Computed values

compound; symmetry; system; method; remark; result
Al3In4P6Sb; Cm, #8; [001]–[010] shear strain: +1.5%; r²SCAN; -; lowest q = 0 optical phonon frequency ν_opt (minus sign if imaginary) 55.64 cm-1
ThCs2Br2Cl3I; Fmm2, #42; -; optB88-vdW; doubtful: it includes the strain energy of another functional's geometry; formation enthalpy -2.2 eV per atom
Li2SiF6; P-31m, #162; -; HSE06; -; computed smallest direct gap 11.26 eV
Zn2Mg2Ba; Cmmm, #65; -; PET-OMat-S (machine-learned potential); -; "G_Hill 12.66 GPa; VRH-averaged elastic modulus E 32.50 GPa; Voigt-Reuss-Hill Poisson ratio ν_VRH 0.284; polycrystalline longitudinal sound velocity 3.252 km/s; shear sound speed (polycrystalline) 1.786 km/s; θ_D from elastic constants 198.8 K"
Li2HgCl3I; P1; -; HSE06; -; computed smallest direct gap 3.523 eV
CuCsC2; P4/mmm, #123; -; AFQMC; -; E_coh per atom 4.669 eV per atom
ordered MoGe0.5Si1.5; Cm, #8; -; PBEsol; -; volume 14 A^3/atom
AuAgBaF6; C2, #5; -; r2SCAN+D3(BJ)-ATM; -; volume 17 A^3/atom